BiIn2Se4 [Imma] by r²SCAN+SOC => DOS near E_F (about ±0.4 eV) 0.311 states/eV per atom
CdAgCsTe2(100) slab [I-4m2], film thickness 9.1 Å by r2SCAN meta-GGA => VBM depth below vacuum 4.4 eV